Compound; System; Functional; Remark; Result
4H-SiC(0001) with 3.1 F atoms/nm² in place of OH in an initial monolayer of one OH per surface Si; 0.98 nm² cell; r²SCAN+rVV10; "from a provisional projection; on the hexagonally stacked one of this polytype's two terraces; the starting surface has a lower form"; "mean ICOHP of the intact back bonds to C before the modification (surface Si bonded to 1 F of the added atoms) -7.24 eV; mean ICOHP of the intact back bonds to C after the modification (surface Si bonded to 1 F of the added atoms) -7.37 eV"
initially bare diamond(100), with symmetric dimers (2×1), after adsorbing 19.8 F per nm²; 1.01 nm² cell; r²SCAN+rVV10; "a rebuilt layer, which a real surface needn't reach; from a provisional projection; r2SCAN+rVV10's magnetism here may be an artefact; this coverage is unstable against its neighbours, or a lower structure was missed"; "mean ICOHP of the intact back bonds to C before the modification (surface C bonded to 1 F of the added atoms) -12.84 eV; mean ICOHP of the intact back bonds to C after the modification (surface C bonded to 1 F of the added atoms) -10.19 eV"